MgAg(11$\bar{2}$0) in #166, 6.0 Å thick film; BLYP; E$_{vac}$ − E$_{F}$: 2.9 eV
RuIr(11$\bar{2}$0) in #187, 4.1 Å thick film; PBEsol; E$_{vac}$ − E$_{F}$: 4.9 eV
Zr$_{2}$CN(11$\bar{2}$0) in #166, 9.8 Å thick film; r²SCAN; E$_{vac}$ − E$_{F}$: 3.0 eV
Ta$_{2}$NbC$_{3}$(10$\bar{1}$0) in #164, 8.2 Å thick film; LDA; E$_{vac}$ − E$_{F}$: 4.3 eV
V$_{2}$CN(1 1 0) in #123, 6.2 Å thick film; PBEsol; E$_{vac}$ − E$_{F}$: 4.1 eV
Au(1 1 1) in #225, 11.8 Å thick film; PBEsol; E$_{vac}$ − E$_{F}$: 5.3 eV; vs observed: work function = 5.3 eV (single crystal, (111) face)
3R-NbS$_{2}$, 2D sheet, 2-layer slab; LDA; E$_{vac}$ − E$_{F}$: 6.4 eV
InBi, (100) film, about 12 Å thick, with P for the outermost Bi; PBEsol; E$_{vac}$ − E$_{F}$: 4.3 eV
Ni in Fm-3m, (001) surface, 3.5 Å film; PBE; E$_{vac}$ − E$_{F}$: 5.0 eV; vs observed: work function = 5.22 eV ((001) face)
LiTiO2 in P4/mmm, (110) surface, 10.5 Å film; PBE; E$_{vac}$ − E$_{F}$: 2.3 eV
VWCN(11$\bar{2}$0) in #160, 4.6 Å thick film; PBEsol; E$_{vac}$ − E$_{F}$: 4.7 eV
YTiGe(1 0 0) in #129, 6.0 Å thick film; revPBE; E$_{vac}$ − E$_{F}$: 2.9 eV
Pd2SiGe in P21, (001) surface, 10.7 Å film; PBE; E$_{vac}$ − E$_{F}$: 4.4 eV
InSb(0 1 0) in #59, 6.0 Å thick film; PBE; E$_{vac}$ − E$_{F}$: 4.4 eV; vs observed: InSb (F-43m): work function = 4.62 eV
Ca$_{2}$CuO$_{2}$Br$_{2}$ in #139, 2D sheet, 3-layer slab; PBE+D3(BJ); E$_{vac}$ − E$_{F}$: 5.5 eV
AuSn$_{3}$(1 1 0) in #123, 8.4 Å thick film; PBEsol; E$_{vac}$ − E$_{F}$: 4.4 eV
LuAuSn(1 1 0) in #216, 9.4 Å thick film; vdW-DF-C09; E$_{vac}$ − E$_{F}$: 3.7 eV
Sc$_{2}$Ni$_{2}$Sn(1 0 0) in #127, 10.5 Å thick film; r²SCAN; E$_{vac}$ − E$_{F}$: 3.2 eV
CeLaTe$_{6}$ in #38, 2D sheet, 2-layer slab; r²SCAN; E$_{vac}$ − E$_{F}$: 5.0 eV
RuCu(10$\bar{1}$0) in #166, 5.3 Å thick film; PBEsol; E$_{vac}$ − E$_{F}$: 4.8 eV
TaNbAsP in Imm2, (100) surface, 8.4 Å film; PBEsol; E$_{vac}$ − E$_{F}$: 4.8 eV
L12 PdCu3 in Pm-3m, (111) surface, 4.2 Å film; PBEsol; E$_{vac}$ − E$_{F}$: 5.1 eV
VNi$_{3}$Te$_{8}$ in #12, 2D sheet, 2-layer slab; rVV10; E$_{vac}$ − E$_{F}$: 4.8 eV
In, (110) film, about 15 Å thick, with Al for the outermost In; PBE; E$_{vac}$ − E$_{F}$: 4.3 eV
MnP-type CrP in Pnma, (001) surface, 5.9 Å film; PBE; E$_{vac}$ − E$_{F}$: 5.0 eV
FeNiB$_{2}$(1 0 0) in #31, 7.7 Å thick film; PBE (remark: doubtful); E$_{vac}$ − E$_{F}$: 5.2 eV
Ni$_{3}$Fe(1 0 0) in #59, 4.0 Å thick film; r²SCAN; E$_{vac}$ − E$_{F}$: 4.9 eV
TiWC(11$\bar{2}$0) in #156, 7.5 Å thick film; PBE; E$_{vac}$ − E$_{F}$: 3.6 eV
orthorhombic MoGe$_{2}$(0 0 1), 12.8 Å thick film; PBEsol; E$_{vac}$ − E$_{F}$: 4.0 eV
NiTe, (11-20) film, about 8 Å thick; PBEsol; E$_{vac}$ − E$_{F}$: 4.6 eV
VTiCN(11$\bar{2}$0) in #160, 8.8 Å thick film; PBE; E$_{vac}$ − E$_{F}$: 3.8 eV
MoSSe in #186, 2D sheet, 4-layer slab; r²SCAN (remark: doubtful); E$_{vac}$ − E$_{F}$: 3.7 eV